Calculated properties

orthorhombic LiMnPaS4 (space group Imma, #74); r²SCAN; electron density-of-states effective mass 7.5 m0; CB effective density of states at 300 K 5.2e+20 per cm³; energy difference from the first conduction band to the next with the same spin 0.00 eV; hole effective mass mh* 1.6 m0; density-of-states mass md* for holes 2.5 m0; hole effective density of states (Nv) at 300 K 1e+20 per cm³
orthorhombic V12PdPt3 (space group Pmmm, #47); r²SCAN; magnetic moment 0.00 μB per atom
orthorhombic Ca5BC4Cl3 (space group Cmcm, #63); r²SCAN; B 2p electron count per atom (filled states) 2.5; C 2p electron count per atom (filled states) 3.7; mean energy of the filled carbon 2p states measured from the valence band edge -3.01 eV; Cl 3p electron count per atom (filled states) 5.8; mean energy of the filled chlorine 3p states measured from the valence band edge -5.42 eV
triclinic Tl2SiS3 (space group P-1, #2); r²SCAN+rVV10; energy separation ΔE to the next valence band 0.01 eV
trigonal TlCr2Br6 (space group P-31m, #162); r²SCAN+U+rVV10; Tl 6s electron count per atom (filled states) 2.0; occupied Tl 6s band center relative to the Fermi level -4.91 eV; Tl 6p electron count per atom (filled states) 0.8; Cr 3d electron count per atom (filled states) 4.6; occupied Cr 3d band center relative to the Fermi level -3.21 eV; Br 4p electron count per atom (filled states) 5.4
tetragonal CaIrAl5 (space group P4/mmm, #123); r²SCAN; shear modulus of elasticity 68.6 GPa; Young modulus 165 GPa; Poisson's ratio ν 0.20; ρ_calc 4.79 g/cm^3; hydrostatic bulk modulus 92.2 GPa; universal anisotropy factor AU 0.31
tetragonal FeNi2Rh (space group I4/mmm, #139); r²SCAN; cell volume per atom 11.9 Å3/atom
hexagonal HfRuSn (space group P-62m, #189); r²SCAN; nearest-neighbour Ru–Sn distance 2.70 angstrom; nearest-neighbour Hf–Ru distance 2.88 angstrom
tetragonal Mg3NbPt4 (space group P4/mmm, #123); r²SCAN; Nb 4d projected DOS at the Fermi level (states/eV per Nb atom) 1.02; Pt 5d projected DOS at the Fermi level (states/eV per Pt atom) 0.21
rhombohedral Hf2ZrC2 (space group R-3m, #166); r²SCAN; Hf 5d electron count per atom (filled states) 2.8; occupied Hf 5d band center relative to the Fermi level -2.38 eV; Zr 4d electron count per atom (filled states) 2.8; C 2p electron count per atom (filled states) 3.3; occupied C 2p band center relative to the Fermi level -3.13 eV
Sr6PdAu2 (space group Pnnm); r²SCAN; nearest-neighbour Sr–Pd distance 3.03 angstrom; nearest-neighbour Sr–Au distance 3.12 angstrom
orthorhombic AuSnSb2 (space group Cmmm, #65); r²SCAN+rVV10; ε1 at 633 nm -36; imaginary part of the dielectric function at 633 nm 17
rhombohedral CoCrN2 (space group R3m, #160); r²SCAN; nearest-neighbour Cr–N distance 1.82 angstrom; nearest-neighbour Co–N distance 1.87 angstrom
monoclinic TaFeSi (space group P21/m, #11); r²SCAN; ⟨V_Bader⟩(Ta) 14.0 Å^3; ⟨V_Bader⟩(Fe) 11.9 Å^3; ⟨V_Bader⟩(Si) 15.0 Å^3
orthorhombic phosphorus pentabromide (PBr5) (space group Pbcm, #57); r²SCAN+rVV10 shifted to the HSE06 gap; n(0) 2.26; optical permittivity ε_opt 5.13; refractive index at 589 nm 2.55; double refraction at long wavelengths 0.088; Δn at 589 nm 0.157; Abbe's number 4.1
hexagonal Ba5Ga5Bi (space group P-6m2, #187); r²SCAN; imaginary part of the interband dielectric function at 0.5 eV 18; imaginary part of the interband dielectric function at 0.75 eV 11; imaginary part of the interband dielectric function at 1 eV 22; imaginary part of the interband dielectric function at 1.25 eV 28; imaginary part of the interband dielectric function at 1.5 eV 29; imaginary part of the interband dielectric function at 2 eV 17